Calculated properties

Compound & Symmetry & System & Theory & Remark & Result \\
\hline
am-InGaZnO4 & - & Zn atom (neighbours O at 1.91, 1.95, 1.98 and 2.02 Å; H at 1.76 Å; nearest metal Zn at 2.89 Å; 1.76 Å from the defect) at interstitial H (charge 0; as H on metal; nearest metals Zn at 1.8 Å, Zn at 2.4 Å, Ga at 2.4 Å, In at 2.5 Å and In at 2.9 Å) & r2SCAN meta-GGA & a learned potential made the glass; the isotropic part lacks core polarization; this form is never the stable one in HSE06 & isotropic HFCC of ⁶⁷Zn -57.2 MHz; smallest-magnitude principal value of the ⁶⁷Zn hyperfine tensor -39.3 MHz; principal value of A(⁶⁷Zn) with the second-largest magnitude -59.5 MHz; ⁶⁷Zn hyperfine coupling A_zz (largest-magnitude principal value) -72.7 MHz \\
surface reaction CH3NCH* → CH3NC* + H* on the Al-terminated γ-TiAl(110) surface & - & - & optB88-vdW//rev-vdW-DF2 & the same calculation in rev-vdW-DF2 missed its lab check & activation energy from the adsorbed reactant 0.26 eV \\
one Pt atom on free-standing monolayer 1H-MoS2 with three empty S columns about one ring & - & - & r2SCAN+rVV10 & this method missed its lab check & binding energy at the most stable site, relative to the free atom (positive = bound) 6.40 eV; E_TS − E_free atom for penetration through the sheet -5.60 eV; formation energy at the most stable site, referenced to bulk Pt -0.29 eV; energy relative to bulk Pt at the transition state for passing through 0.51 eV; ΔE_min (ref. adatom on pristine sheet) -3.28 eV; transition-state energy for passing through the sheet, relative to an adatom on the pristine sheet -2.49 eV \\
ZrO2 & P42/nmc & Ru on Zr's site & HSE06 hybrid DFT & less sure for a partly filled d or f shell; the host's gap may be too narrow & (-/4-) level relative to the valence band maximum 4.22 eV; (-/4-) level's depth below the conduction band minimum 1.51 eV \\